Calculated properties

Within B3LYP, scheelite-type YVO4 in I41/a is found to have a calculated electronic band gap of 4.55 eV. Experimentally, YVO4 (I41/amd) has an optical gap of 4.0 eV (approximate absorption edge).
Within HSE06@PBE, MgO2Zn in R3m, no. 160 (biaxial ε∥ = +3%, (0001) plane) is found to have a calculated electronic band gap of 3.21 eV. As measured, Mg0.5Zn0.5O (alloy) has a band gap of 4.5 eV (film).
Within GGA-PBE, C2Ge2PbSi3 in Cm, no. 8 (remark: doubtful: it includes the strain energy of another functional's geometry) is found to have an enthalpy of formation of 0.34 eV/atom.
Within PET-OMat-S (machine-learned potential), Mn2NiS2Se in P3m1, no. 156 (biaxial ε∥ = -2%, (11-20) plane) is found to have a volume of 15.1 A^3/atom.
Cd2ZnTe3 in Cm (Imm2 order) was studied in HSEsol, where its calculated electronic band gap equals 1.67 eV.
Within DFT-LDA, Al2Ru in Fm-3m, no. 225 is found to have a mass density of 5.365 g cm⁻³, a mean nearest-neighbour distance of 2.498 angstrom, an a-axis lattice constant of 5.768 angstrom and a ⟨dNN⟩ (Ru site, 8-fold coordination) of 2.498 angstrom. In the lab, Al2Ru (Fddd) shows a density of 6.206 g/cm³ (X-ray).
AsGa3P2 in Cc, no. 9 was studied in GGA-PBEsol (remark: doubtful), where its electron effective mass equals 0.11 m₀.
Within MACE-MPA-0 (machine-learned potential), a sheet of GaSbSTe2 (remark: without LO-TO splitting) is found to have an ω_max(Γ) of 208 cm^-1.
Within revPBE, ISbZn2 in P-6m2, no. 187 is found to have a density of states at the Fermi energy of 0.311 states/eV per atom and a mean Fermi velocity ⟨vF⟩ of 5.967 10⁵ m/s.
VAsCl in Amm2 (-3% biaxial strain in the (100) plane) was studied in vdW-DF, where its calculated electronic band gap equals 0.00 eV.
CoFe4 in Fmmm, no. 69 (uniaxial strain ∥ [010]: +2%) was studied in GGA-PBE, where its spin polarisation in the vicinity of the Fermi level equals -1.29 %, its max. atomic spin moment ms equals 2.522 Bohr magnetons, its E_strain equals 2.999 meV atom⁻¹ and its uniaxial stress (+ tensile, − compressive) equals 4.303 GPa.
NbO6SnSr2 in P4/mmm, no. 123 was studied in MACE-MPA-0 (machine-learned potential), where its lowest q = 0 optical phonon frequency ν_opt (minus sign if imaginary) equals -140.6 cm^-1.